First-principles data

We ran optPBE-vdW on Pb3S2Te in C2/m, monoclinic (Immm-type ordering) and found that its volume is 30.3 Å³/atom.